DFT results

Compound	Symmetry	System	Functional	Remark	Result	expt.
GaBNP	-	In at the Ga position (In_Ga) in a sheet, 1 out of 8	DFT-LDA	-	ionization potential 5.78 eV	-
Mg3ZnSn2O8	Imm2	neutral Sn vacancy, 28-atom cell, from the pure elements	GGA-PBEsol	-	defect formation energy 10.94 eV	-
Th2Pd2In	P4/mbm, No. 127	(100) face, slab thickness = 3.9 Å	GGA-PBEsol	-	surface energy 1.61 J/m²	-
Ti2V3Si4	P2_1/c, No. 14	(010) face, slab thickness = 12.8 Å	HISS	-	density of states within about 0.2 eV of the Fermi level 0.296 states/eV per atom	-
Ni2AgAl3	P4/mmm, No. 123	(110) face, slab thickness = 10.2 Å	HSE06 hybrid DFT	-	computed band gap 0.00 eV	-
MgCo4Ge6	I-42m	(001) surface, 4.3 Å film	HSE06 hybrid DFT	-	computed band gap 0.00 eV	-
vacancy-ordered double perovskite Cs2SnBr6	-	(111) face, slab thickness = 12.5 Å	r2SCAN meta-GGA	-	mean distance to the nearest neighbour 2.893 Å; distance between the film's outermost nuclei 9.385 Å; shortest distance between two atoms 2.621 Å	-
MgCd2Se3	P-3m1, No. 164	(10-10) face, slab thickness = 3.4 Å	DFT-LDA	doubtful: it includes the strain energy of another functional's geometry	surface energy 0.54 J/m²	-
NbCo5	Cmmm, No. 65	(100) face, slab thickness = 7.1 Å	SCAN+rVV10	doubtful: it includes the strain energy of another functional's geometry	surface energy 2.54 J/m²	-
ordered Cd0.5Hg0.5Te	I-42d, No. 122	Pb at the Cd position (Pb_Cd), 1 out of 8	DFT-LDA	doubtful: it includes the strain energy of another functional's geometry	substitution energy 0.84 eV	-
4H-Ag	P6_3/mmc, No. 194	substitutional Ga (Ga_Ag) (site 2 of 2), dopant: Ga, 25%	GGA-PBEsol	-	density of states within about 0.4 eV of the Fermi level 0.246 states/eV per atom	-
Mg12CSe11	Cc, No. 9	pair in the middle configuration	HSE06 hybrid DFT	doubtful	computed widest gap near the Fermi level 1.964 eV	-
Pd4AuCu	P4/mmm, No. 123	-	DFT-LDA	-	density of states within about 0.2 eV of the Fermi level 1.352 states/eV per atom	-
SnSi3C2Ge2	Pm, No. 6	In at the Sn position (In_Sn) (site 1 of 2), 1 out of 4	GGA-PBEsol	-	density of states within about 0.4 eV of the Fermi level 0.115 states/eV per atom	-
BaPdO3	C2/m, No. 12	(010) face, slab thickness = 11.3 Å	GGA-PBEsol	-	electron affinity 3.93 eV	-
Al2O3	Pm	-	HSE12s	-	computed widest gap near the Fermi level 6.752 eV; computed gap between filled and empty levels 6.752 eV	Al2O3 (phase not stated): band gap 8.8 eV (direct)